| crystal | system | method | remark | ΔE<sub>B</sub>(Zr 3d) relative to the same atom in the defect-free system [eV] | initial-state contribution to the Zr 3d core-level shift relative to the same atom without the defect [eV] | ΔE<sub>B</sub>^final(Zr 3d), screening term only, vs. the same atom without the defect [eV] |
|---|---|---|---|---|---|---|
| amorphous Hf0.5Zr0.5O2 on amorphous SiO2 | Zr atom (bonded to 5 O at 1.97 to 2.81 Å; 3.9 Å from the defect's centre; 2.3 Å into the amorphous Hf0.5Zr0.5O2 from the interface) at an O vacancy (charge -2; 5.6 Å into the amorphous Hf0.5Zr0.5O2 from the interface) in a stack | PBEsol ΔSCF on HSE06 geometries | atoms' shifts narrowly missed their lab check; one small model of the interface; includes a wider rearrangement of the stack | -1.82 | -1.11 | -0.71 |